Compound, Symmetry, Method, Calculated smallest direct gap [eV]
SrLa2O4, Fd-3m, DD-RSH-CAM, 6.582